K1 Nb2 O6 Sc1 (P4/mmm, #123) by DFT-PBE => computed band-gap energy 0.0 eV
Hg2CuTi-type Ti₂CoSi by DFT-PBE => isotropic Poisson ratio (VRH) 0.335, longitudinal wave speed cL in a polycrystal 6.462 km s⁻¹, aggregate shear-wave velocity VS 3.223 km s⁻¹, Debye temperature (elastic) 450.6 K
inverse spinel cadmium stannate (Imma, #74) by DFT-PBE => mass density 6.591 g/cc, mean nearest-neighbour (NN) spacing 2.146 Å, lattice parameter along the a axis 6.529 Å, cell length b 6.571 Å, unit cell dimension c 9.573 Å, shortest interatomic distance involving Sn 2.064 Å
Fe1 Pt1 (R3̄m, #166), (0001) plane strained biaxially by -3% by optB86b-vdW (remark: not the ground state) => magnetic moment per atom 0.0 μ_B/atom; vs lab value: unstrained Fe1 Pt1 (L1_0, P4/mmm): saturation moment per atom = 1.7 μB (approximate value, magnetometry)
ordered WS₁.₅Se₀.₅ (P3m1, #156) by GW (G0W0 from PBE) => computed band-gap energy 1.3 eV
ordered Sn₀.₁Ge₀.₉ (R3m, #160) by DFT-PBE => volume 25 Å^3/atom
Ni3 Sb1 Sn3 (Cm, #8), (100) biaxial strain, ε∥ = +1.5%, ε⊥ = 0 by vdW-DF-C09 => density of states within about 0.2 eV of the Fermi energy 0.467 states/eV per atom, strain-induced change in total energy 6.337 meV atom⁻¹, ⟨σ∥⟩ (tension positive) 3.568 GPa
Be1 Ca3 F8 (Cmmm, #65) by PET-MAD-S 1.6 (machine-learned potential) => enthalpy of formation -3.8 eV per atom
Cd5S3Se2 (R3m) by B3LYP => computed smallest direct gap 1.994 eV
S1 Se1 W1 (R3m, #160) by PBE+D3(BJ) => enthalpy of formation -0.7 eV per atom
Pb2 Se1 Te2 Zn1 (I4mm, #107) by PET-OMat-S (machine-learned potential) => volume 30 Å^3/atom
Nb2TiVSi4 (Pmm2), +2.4% uniaxial strain along [100] by DFT-PBEsol => density of states within about 0.2 eV of the Fermi energy 0.539 states/eV per atom, strain-induced change in total energy 1.553 meV atom⁻¹, σ_uniaxial (tensile > 0) 0.631 GPa
Co3 N1 Pb1 (Pm3̄m, #221) by PET-OMat-S (machine-learned potential) => enthalpy of formation 0.2 eV per atom
As1 Ba1 Ca2 P1 (P4mm, #99) by DFT-PBE (remark: without LO-TO splitting) => highest optical phonon frequency at Γ 308 cm^-1
WMoTe4, sheet by DFT-PBEsol => density of states within about 0.2 eV of the Fermi energy 0.186 states/eV per atom, mean in-plane stiffness (2D Young's modulus) 89.32 N/m
InAlO3 (I4/mcm) by DFT-PBEsol (remark: doubtful) => directionally averaged hole effective mass (harmonic mean) 2.313 m₀
indium(I) iodide, 2D slab, under an in-plane biaxial strain of -1.6% by DFT-PBEsol => E_vac − E_VBM 4.6 eV
nickel(II) oxide (R3̄m, #166) by r²SCANh => magnetic moment per atom 0.0 μ_B/atom
niobium oxide diiodide (C2, #5), -3% [001] uniaxial strain, lateral dimensions fixed by DFT (LDA) (remark: doubtful) => strain-induced change in total energy 8.025 meV atom⁻¹, σ_uniaxial (tensile > 0) -3.436 GPa
Ir1 Li3 N1 (Pm3̄m, #221) by DFT-PBE => enthalpy of formation 0.4 eV per atom
Al4 As5 In2 P1 (P3m1, #156), +5.4% [11̄00]/[112̄0] shear strain by PET-OMat-S (machine-learned potential) => strain-induced change in total energy 4.090 meV atom⁻¹, shear component of the stress tensor 1.186 GPa
Mn1 Ni6 Pt1 (Pmm2, #25) by DFT (LDA) (remark: doubtful: it includes the strain energy of another functional's geometry) => enthalpy of formation 0.0 eV per atom
vanadium disulfide, 2D slab, uniaxially strained by +1.5% along a shortest lattice vector by DFT (LDA) => workfunction 6.2 eV
K2GeBr6 (P4/mnc) by PBE+D3(BJ) (remark: doubtful: it includes the strain energy of another functional's geometry) => enthalpy of formation -1.4 eV per atom